Computed values

At the Boltzmann equation in the hybrid HSE06, with Ir's mass set to 55 level, IrMnO4 (I41md) (temperature: 300, mass of: Ir, mass: 55.0) (remark: without scattering by spins) shows a b-axis lattice thermal conductivity κ_lat at 300 K with mass substitution on one element (HSE06, phonon BTE) of 51.88 W m-1 K-1 and a c-axis κ_L at 300 K (HSE06, phonon BTE, one element's mass modified) of 77.67 W m-1 K-1.
According to r²SCAN+U, a (01-12) slab of CrFe3O8Zn2 (R-3m) (remark: may be polar) has a specific surface energy of 1.6 J/m2.
At the DFT-LDA level, CoHf2N2 (I4/mmm) (compare: mixture) shows a DFT-LDA atomic volume of 11.13 A^3/atom, an E_form calculated within the LDA of -1.722 eV/atom and a largest magnetic moment on any atom from DFT-LDA of 0.00 μ_B.
According to r²SCAN+rVV10, AlInMnS4 (I-4) has a shear elastic modulus of 21 GPa and an elastic modulus of 54 GPa.
At the r²SCAN with the coupling to phonons level, BaPb6Sn2 (P4/mmm) shows an electronic specific heat coefficient γ calculated with r2SCAN of 16.15 mJ/(mol K²).
According to r2SCAN meta-GGA, NiSiSr2 (P21/m) has a width of the photon-energy range with indefinite permittivity of 0.49 eV, a CIE 1976 a,b chroma of 4, a lightness L* of 66.8, a colour coordinate a* of -3, a b* (yellowness/blueness) of 1 and a minimum principal-axis plasma energy ħω_p,min of 0.93 eV.
According to HSE06 hybrid DFT, Ca2N4SrW (Pbca) has an enthalpy of formation of -1.1 eV/atom.
At the r2SCAN meta-GGA level, NaCl-type indium arsenide shows a bulk elastic modulus of 72 GPa. Experiment gives it a bulk modulus of 40.6 GPa (6-coordinate, high-pressure phase).